harmonic transition-state theory on r2SCAN+rVV10//rev-vdW-DF2 run on elementary step SiH2I2* → SiHI2* + H* on the Si termination of CoSi2(111) at 6.3 nm⁻² I precoverage, surface cell area 1.12 nm² (remark: the same calculation in rev-vdW-DF2 missed its lab check on clean surfaces' barriers; the layer rearranges into a lower form than its reference; the layer has a lower arrangement that the search missed) finished: log10 of the backward rate constant in site⁻¹ s⁻¹ at 300 °C and unit coverages = 4.5
LAK on r2SCAN geometries run on amorphous Ga-Zn oxide (Ga:Zn = 1:1), O atom (bonded to 2 Ga and 1 Zn; 4.00 Å from the defect) at interstitial H (charge -1; as a hydroxyl; nearest metals Zn at 2.4 Å, Zn at 2.5 Å, Ga at 2.6 Å, Zn at 2.7 Å and Ga at 2.9 Å) (remark: such values missed their lab check; a learned potential made the glass; metals trap two of the electrons) finished: ¹⁷O quadrupole coupling C_Q (eQV_zz/h) = 4.48 MHz
r²SCAN run on IrAl intermetallic (space group Pm-3m, #221), Ru diffusion via vacancies, starting from Ru_Al + V_Al, lowest-energy pair with Ru moved to the Ir site (remark: not checked against measurements; the ideal crystal is unstable in this method; an upper bound; activation energies built on it missed their lab check) finished: migration barrier in all three dimensions = 2.08 eV, highest saddle-point energy for solute jumps, relative to the most stable solute–vacancy pair = 1.87 eV
rev-vdW-DF2 run on Ir(MeCp)(cod) adsorbed on Ir(211) precovered with 7.7 NH per nm², 1.82 nm² cell, cod: 1,5-cyclooctadiene (remark: this method missed its lab check on clean surfaces; an adsorbate's ring lies on the surface, and has nearly left its metal; it binds differently on the clean surface) finished: ΔE_ads relative to the clean surface (positive = weaker adsorption) = 3.36 eV
rev-vdW-DF2 run on the reaction SiH3CH3* → CH3* + SiH3* on Ni-terminated δ-Ni2Si(100) (axes b < a < c) precovered with 13.4 Si per nm², 1.05 nm² cell (remark: this method missed its lab check on clean surfaces' barriers; the surface itself rearranges) finished: intrinsic activation energy of the surface step, from the adsorbed reactant = 1.50 eV, transition-state energy relative to the separately adsorbed products = 2.80 eV, ETS relative to the gas-phase reactant = 1.11 eV
RPBE at r2SCAN's lattice run on m-hafnium oxide, Zr-on-Hf substitution complexed with a Si-on-Hf substitution, charge -1, C1 symmetry, local vibrational mode: the 2nd highest of 2, mainly a stretch of O-Si (remark: its lab check passed, but had no case like this; may lie within the host's longitudinal optical band) finished: harmonic wavenumber = 794 cm⁻¹
r²SCAN run on amorphous In-Ga-Zn oxide (In:Ga:Zn = 1:3:6), Ga atom (bonded to 4 O; 3.49 Å from the defect) at an O vacancy (charge 0; the missing O was bonded to 1 Ga and 3 Zn; nearest metals Zn at 1.5 Å, Ga at 1.6 Å, Zn at 2.0 Å, Zn at 2.7 Å and Zn at 3.5 Å) (remark: not checked against measurements; a learned potential made the glass; with the core hole its sign may differ) finished: Ga 1s XPS binding energy shift (initial-state approximation) referenced to the mean of all Ga sites in the defect-free film = -0.10 eV, initial-state ΔBE(Ga 1s) vs. the same atom without the defect = -0.05 eV
r²SCAN run on monoclinic gallium oxide, Sn-on-Ga substitution complexed with a Ca-on-Ga substitution, charge 0, on the Ga site with 6 O at 1.94 to 2.07 Å, atom: O with 2 Ga at 1.87 to 2.07 Å, 1 Sn at 2.07 Å and 1 Ca at 2.30 Å, 2.1 Å from the defect finished: net Bader charge on O in the ground state = -1.33 e, Bader charge difference Δq of O (defective minus pristine crystal) = -0.02 e
HSE06 ΔSCF on r2SCAN+rVV10 geometries run on bare AlN(10-10), surface Al atom (bonded to 3 N, and to C of the adsorbate; 0.2 Å above the adsorbate-free surface's top heavy atom) beside reacted SiMe3(NHSiMe3) (split into C5H16NSi2 (on Al and N) and CH3 (on Al)), coverage 0.59 per nm² (remark: its lab check passed, but had no case like this; its calibration, in a metal, may not carry over; other products may be lower) finished: Al 2p3/2 core-level binding energy (CLBE, from the surface's pre-adsorption vacuum level, aligned to one measured peak) = 77.77 eV
RPBE//rev-vdW-DF2 run on CH adsorbed on Si-terminated IrSi(011) (axes b < a < c) precovered with 7.6 Si per nm², 1.57 nm² cell (remark: the same calculation in rev-vdW-DF2 missed its lab check on clean surfaces) finished: formation energy ΔEf with respect to gaseous CH4 and H2 = 0.24 eV, ΔE_ads relative to the clean surface (positive = weaker adsorption) = -2.01 eV
HSE06 on r2SCAN geometries run on amorphous GaZnO_x (Ga/Zn = 5/1), Ga atom (bonded to 4 O; 3.95 Å from the defect) at an O vacancy (charge 0; the missing O was bonded to 3 Ga; nearest metals Ga at 1.4 Å, Ga at 1.6 Å, Ga at 2.0 Å, Ga at 2.8 Å and Zn at 3.1 Å) (remark: such values missed their lab check; a learned potential made the glass) finished: C_Q(⁷¹Ga) = 13.2 MHz
DD-r2SCAN + one-dimensional multiphonon theory with HSE06 coupling run on hexagonal lanthanum oxide, vanadium-on-La substitution, spin-polarized, total moment 0 μB at charge state +2 and 1 μB at charge state +1 (remark: the host also self-traps holes; such values missed their lab check badly, and real capture can be far faster) finished: direct nonradiative multiphonon hole capture cross section at T = 300 K, initial charge state +1 = 1e-20 cm²
r²SCAN run on Cl interstitial in amorphous Ga-Zn-O (Ga:Zn = 1:2), charge -1, as a chloride ion, with Cl bonded to Zn at 2.35 Å, Zn at 2.42 Å, Zn at 2.55 Å (remark: a learned potential made the glass) finished: highest harmonic vibrational frequency of the defect atoms (host fixed) = 286 cm⁻¹, Bader effective charge of that Cl = -0.68 e
r²SCAN run on diffusion of the pair of substitutional Mo and a vacancy on Al sites along the (112)[1-10] symmetric tilt grain boundary in θ-CuAl2 (remark: not checked against measurements; the defect's lowest form includes an antisite, and might come apart; a path might leave an antisite behind; a lower path may exist) finished: migration energy along [1-10] = 1.99 eV, migration energy along [11-1] = 1.99 eV, excess migration barrier over bulk for the easiest direction = 0.52 eV, migration barrier in the easiest direction minus the bulk's, plus the segregation energy = -0.51 eV
PBEsol on r2SCAN geometries run on initially bare Ge(100), with buckled dimers (p(2×2)), then modified (added F: 6.3 per nm²), recoil ejection of GeF from the surface, kick along the outward normal to the group GeF as a whole, which has 3 Ge-Ge bonds to the surface and whose Ge lies 1.64 Å below the highest atom, 1.28 nm² cell at 0 K (remark: the same calculation in r2SCAN missed its lab check on differences between elements' cohesive energies) finished: single-point removal energy of neutral GeF with no geometry optimization = 4.59 eV
HSE run on rhombohedral barium titanate, Pt-on-Ti substitution (remark: spin-orbit coupling matters here, and is left out; less sure for a partly filled d or f shell; a charge may not be stable; the host's gap is unsure) finished: trap level Et − Ev (+2/+1) = 0.72 eV, trap depth Ec − Et (+2/+1) = 3.44 eV, trap level Et − Ev (+1/0) = 0.86 eV, donor ionization energy (+1/0) = 3.30 eV, acceptor ionization energy (0/−1) = 2.90 eV, trap depth Ec − Et (0/−1) = 1.26 eV
ωB97M-V//ωB97X-D3(BJ) run on gas-phase dissociation InH2(NMe2)⁺ → InH2 + NMe2⁺ (rearranged) (remark: not checked against measurements) finished: 0 K dissociation energy = 1.09 eV
rev-vdW-DF2 on r2SCAN+rVV10 geometries run on InGaZnO4 glass, reaction Ga-O + CH3OH → Ga-OCH3 + H-O of one molecule with one Ga-O bond, one site chosen for a low-lying TS, bond length 1.91 Å, attacked Ga neighbors: 5 O, leaving O neighbors: 2 Ga + 1 In, angles to the bond: 104°, 105° (remark: not checked against measurements; a learned potential made the glass; other bonds change too; the search is unsure in glasses with a metal) finished: energy of the pre-reaction complex relative to the gas-phase molecule and the bare glass = 0.78 eV
r2SCAN+rVV10 run on β-Si3N4(0001) with NH2 and NH coverages of 6.0 and 6.0 nm⁻², band of the N-H stretch of hydrogen-bonded NH bonded to two Si (one mode per cell) at the reacting site after the step N-H* + HfI4 → N-HfI3* + HI, cell area 1.5 nm² (remark: such values missed their lab check in r2SCAN+rVV10; the product may have lower forms) finished: harmonic wavenumber = 3105 cm⁻¹, harmonic frequency ω of the deuterated analog (D for H) = 2273 cm⁻¹
rev-vdW-DF2//r2SCAN+rVV10 run on Si(111) (top Si atoms each bonded to one OH) after replacing 5.2 OH/nm² with Cl, reaction OH(surface) + 1/2 Cl2(g) → Cl(surface) + 1/2 O2(g) + 1/2 H2(g), 1.15 nm² surface cell (remark: r2SCAN+rVV10 missed its lab check on metals) finished: mean reaction energy between zero coverage and this coverage = 1.39 eV
HSE06 on r2SCAN geometries run on amorphous In-Ga-Zn oxide (In:Ga:Zn = 1:4:1), O atom (bonded to 1 In and 2 Ga; 3.98 Å from the defect) at an O vacancy holding one H (charge -1; as H on metal; the missing O was bonded to 1 In and 3 Ga; nearest metals Ga at 1.8 Å, Ga at 2.0 Å, In at 2.5 Å, Ga at 2.5 Å and Ga at 3.1 Å) (remark: such values missed their lab check; a learned potential made the glass; metals trap two of the electrons, and in HSE06 such forms are almost never as stable as charge +1) finished: ¹⁷O quadrupole coupling C_Q (eQV_zz/h) = 5.30 MHz
r²SCAN run on amorphous InZnO_x (In/Zn = 1/3), defect-free (remark: such values missed their lab check; a learned potential made the glass) finished: maximum mean magnitude of the ⁶⁷Zn nuclear quadrupole coupling constant C_Q over 7 quenched samples = 21.4 MHz, 1σ spread in mean magnitude of C_Q for ⁶⁷Zn between 7 independently quenched samples = 0.9 MHz
ωB97M-V//ωB97X-D3(BJ) run on gas-phase ligand-exchange reaction HfH2I2 + SiH4 → HfH3I + SiH3I (remark: not checked against measurements) finished: enthalpy change from reactants to products at 298 K = 122.8 kJ/mol, Gibbs free energy of reaction at 100 °C and 1 bar = 117.3 kJ/mol, Gibbs free energy of reaction at 200 °C and 1 bar = 115.3 kJ/mol, Gibbs free energy of reaction at 300 °C and 1 bar = 113.2 kJ/mol, Gibbs free energy of reaction at 400 °C and 1 bar = 110.9 kJ/mol
ωB97X-D3(BJ) run on the product complex of the gas-phase abstraction SiH(N(CH3)2)3 + O → SiH(N(CH2)(CH3))(N(CH3)2)2 + OH, triplet finished: S − ΣS(free reactants) at 298 K, 1 bar = -104.6 J/(mol K), net Hirshfeld charge on the first reactant moiety = 0.19 e, summed atomic spin populations Σρ_spin of the reactant 1 fragment = 1.01
PBE0-D3(BJ)/SMD//B3LYP-D4 run on Si-Si bond oxidation by H2O2 in water (silicon cluster model SiH2(SiH3)-SiH3), with 6 extra water molecules treated explicitly, 1 mol L⁻¹ etchant, oxidation via a multistep mechanism (remark: this method missed its lab check; the change with temperature is unreliable) finished: log10 of the pseudo-first-order Eyring rate constant per bond in s⁻¹ at 80 °C and 1 mol/L etchant = -4.6
harmonic transition-state theory on rev-vdW-DF2 run on the reaction MoO2I2* → MoO2I* + I* on Mo(321) precovered with 5.4 Al per nm², 1.11 nm² cell (remark: this method missed its lab check on clean surfaces' barriers; may be too fast, as any rise to the separated fragments isn't counted) finished: log₁₀ of the surface reaction probability per collision from the gas phase at 300 °C = 0.0
harmonic transition-state theory on optB88-vdW//rev-vdW-DF2 run on the reaction Ru(chd)(CO)3* → Ru(cyclo[CH2CHCHCHCHCH])(CO)3* + H* on Ru(10-15) precovered with 11.8 H per nm², 1.69 nm² cell, chd: 1,3-cyclohexadiene (remark: the same calculation in rev-vdW-DF2 missed its lab check on clean surfaces' barriers; an adsorbed state may be short-lived; may be too fast, as any rise to the separated fragments isn't counted) finished: log₁₀ of the forward rate constant kf (s⁻¹) at 200 °C = 8.7, log₁₀ of the forward rate constant kf (s⁻¹) at 300 °C = 9.6, log₁₀ of the forward rate constant kf (s⁻¹) at 400 °C = 10.3
r²SCAN run on pentatitanium trisilicide (space group P6_3/mcm, #193), Os impurity, element-rich limits at μi = μi(pure element) or where a vacancy formation energy reaches zero, other compounds neglected (remark: this method missed its lab check) finished: equilibrium activation energy for diffusion by the Ti vacancy mechanism, relative to its most stable site (Ti-rich limit) = 6.64 eV, equilibrium Ea for Ti-vacancy-assisted diffusion from the ground-state site, Si-rich = 4.81 eV
r2SCAN+rVV10 run on a bilayer of H-WSTe (S-W-Te from the bottom) on H-WSTe (Te-W-S from the bottom) sliding from AbA BcB to AbA CaC stacking, sites lettered from the bottom, anions in capitals (remark: this method missed its lab check) finished: shear DW width (FK model) = 4.13 nm
r2SCAN+rVV10 run on a shorted capacitor of wurtzite Al0.67Sc0.33N (0001) between Mo(110) electrodes, 8 cation planes thick, ordered alloy with zigzag chains of the rarer cation, bcc Mo strained to fit the film, abrupt single-domain model, with 1/3 N removed and 1/3 O added for each outermost cation at its top interface, polarized away from the top interface, planes counted from the interface that the polarization points away from (remark: not checked against measurements) finished: mean QTAIM charge of the cations in cation plane 7 = 2.22 e, mean QTAIM charge of the cations in cation plane 8 = 2.04 e
LAK ΔSCF on r2SCAN geometries run on amorphous 1:3:2 indium-gallium-zinc oxide, O atom (neighbours Zn at 1.98 Å (which has 5 O), In at 2.05 Å (5 O), In at 2.14 Å (6 O), In at 2.21 Å (6 O)), quenched, defect-free, sample ID 6 (remark: not checked against measurements; a learned potential made the glass) finished: O 1s core-level binding energy shift relative to the O average in the defect-free film = -0.22 eV
r²SCAN run on Cu-for-Ni substitution at the NiAl(110)‖w-AlN(000-1) (N-terminated) coincidence interface, most energetically favourable site, 1 impurity atom per 0.93 nm², cell matching 8:11, misorientation 12.4°, strain on AlN 3.7%/-2.7% (remark: an idealized interface, with no sites tried inside the AlN) finished: r_min(Cu–N) measured from the solute = 1.99 Å, r_min(Cu–Al) measured from the solute = 2.39 Å, r_min(Cu–Ni) measured from the solute = 2.68 Å, Cu solute charge from Bader analysis = -0.45 e, local magnetic moment of the Cu solute from Hirshfeld analysis = 0.00 μB, site volume of the Cu solute from Voronoi tessellation = 14.2 Å3